| Compound | Symmetry | System | Functional | Remark | Specific surface energy [J/m2] | lab value |
|---|---|---|---|---|---|---|
| HgZn5Te6 | Cm | (010) surface, 13.0 Å film | PBEsol+D3 | doubtful: it includes the strain energy of another functional's geometry | 0.50 | - |
| rhombohedral lutetium scandium nickel antimonide LuScNi₂Sb₂(11-20) surface | R3m, #160 | t_film = 8.6 Å | SevenNet-l3i5+D3(BJ) (machine-learned potential) | - | 1.63 | - |
| trigonal Ge₃C(11-20) surface | P3m1, #156 | t_film = 5.5 Å | PET-MAD-S 1.6 (machine-learned potential) | - | 0.66 | - |
| SrAlSnH | P3m1 | (11-20) surface, 6.7 Å film | r2SCAN | - | 0.83 | - |
| cubic Na-Pt-In-Pb compound NaPtInPb(110) surface | F-43m, #216 | t_film = 7.3 Å | LDA | doubtful: it includes the strain energy of another functional's geometry | 0.45 | - |
| platinum(110) surface | - | t_film = 9.7 Å | PBE | doubtful: it includes the strain energy of another functional's geometry | 1.85 | Pt (Fm-3m): mean surface energy = 2.28 J/m² (solid at melting point) |
| orthorhombic ordered Ta₀.₅Nb₀.₅As₀.₅P₀.₅(100) surface | Imm2, #44 | t_film = 11.8 Å | PBE | doubtful: it includes the strain energy of another functional's geometry | 2.36 | - |
| monoclinic titanium molybdenum silicide TiMoSi₄(001) surface | P2/c, #13 | t_film = 5.9 Å | PBEsol | - | 2.13 | - |
| monoclinic CSi₂N₄(010) surface | P2₁/m, #11 | t_film = 4.1 Å | PBE | doubtful: it includes the strain energy of another functional's geometry | 1.90 | - |
| tetragonal AlB₂N₃(100) surface | I-4m2, #119 | t_film = 8.1 Å | PBE | doubtful: it includes the strain energy of another functional's geometry | 1.93 | - |
| AuTlSe2 | I-4m2 | (100) surface, 5.5 Å film | r2SCAN | - | 0.14 | - |
| HfZrO4 | Pc | (010) surface, 15.9 Å film | PBEsol | doubtful: it includes the strain energy of another functional's geometry | 1.61 | - |
| orthorhombic Ti-Co-Ag-Al compound Ti₂Co₄AgAl(100) surface | Cmmm, #65 | t_film = 9.1 Å | PBE | doubtful: it includes the strain energy of another functional's geometry | 2.22 | - |
| cubic molybdenum nickel silicide MoNiSi(110) surface | F-43m, #216 | t_film = 9.9 Å | PBE | - | 1.74 | - |
| monoclinic LiPbOI(010) surface | C2/m, #12 | t_film = 10.1 Å | PBEsol | doubtful: it includes the strain energy of another functional's geometry | 0.23 | - |
| WMoN2 | P3m1 | (11-20) surface, 8.7 Å film | LDA | doubtful: it includes the strain energy of another functional's geometry | 1.84 | - |
| TiNbSi4 | F222 | (110) surface, 8.3 Å film | RPBE | doubtful: it includes the strain energy of another functional's geometry | 2.19 | - |
| InGaNAs | P3m1 | (11-20) surface, 7.4 Å film | RPBE+D3 | doubtful: it includes the strain energy of another functional's geometry | 0.11 | - |
| orthorhombic Au-Cu-Sn compound AuCuSn₂(001) surface | Pnnm, #58 | t_film = 4.3 Å | LDA | doubtful: it includes the strain energy of another functional's geometry | 1.12 | - |
| orthorhombic strontium tin oxide(001) surface | Pnma, #62 | t_film = 11.6 Å | PBE | - | 1.09 | - |
| tetragonal titanium molybdenum nitride TiMoN(110) surface | I4₁md, #109 | t_film = 4.4 Å | SCAN | doubtful: it includes the strain energy of another functional's geometry | 2.90 | - |
| α-quartz germanium(IV) oxide(0001) surface | P3₂21, #154 | t_film = 9.4 Å | PBE | doubtful: it includes the strain energy of another functional's geometry | 1.12 | - |
| 6R-calcium digermanide(11-20) surface | - | t_film = 6.0 Å | LAK | doubtful: it includes the strain energy of another functional's geometry | 0.72 | - |
| trigonal indium gold antimonide InAuSb₂(11-20) surface | P3m1, #156 | t_film = 4.3 Å | PBEsol | - | 0.40 | - |
| tetragonal hafnium cobalt nickel silicide HfCoNiSi₂(100) surface | I-4m2, #119 | t_film = 3.7 Å | r2SCAN | doubtful: the cells may differ in a second way, such as a distortion that only some of them made, so their differences needn't come from the stated change | 2.29 | - |
| C14 Laves phase Mg₂Cu₃Si(10-10) surface | - | t_film = 4.3 Å | r2SCAN | - | 1.33 | - |
| orthorhombic molybdenum chromium silicide MoCr₂Si₆(001) surface | C222, #21 | t_film = 6.4 Å | PET-OMAD-S (machine-learned potential) | - | 2.05 | - |
| orthorhombic HInO₂(100) surface | Pmn2₁, #31 | t_film = 6.6 Å | PBE | doubtful: it includes the strain energy of another functional's geometry | 1.01 | - |
| monoclinic tantalum vanadium oxide TaVO₅(010) surface | P2₁/m, #11 | t_film = 9.3 Å | CHGNet 0.3.0 (machine-learned potential) | - | 0.44 | - |
| tetrataenite (NiFe) | - | (110) surface, t_film = 7.0 Å | EAM (force field) | - | 1.90 | - |
| hexagonal Mg-Y-Ag compound MgYAg(10-10) surface | P-62m, #189 | t_film = 19.6 Å | optB88-vdW | doubtful: it includes the strain energy of another functional's geometry | 1.37 | - |
| trigonal Pb₆SeTe₅(10-10) surface | P-3m1, #164 | t_film = 3.9 Å | r2SCAN | - | 0.42 | - |